Computed values

We ran BEEF-vdW on rescaled rev-vdW-DF2 geometries on a single Rh-for-Zr substitution 4.3 Å under the terminating Si plane of ZrSi2(021) (axes c < a < b) (remark: the same calculation in rev-vdW-DF2 missed its lab check on pure metals) and found that its substitution energy E_sub (Rh on the Zr site, elemental solid reference states) is 2.54 eV and its E_segr from a like site at 4.6 Å depth to this site (negative if exothermic) is 0.18 eV.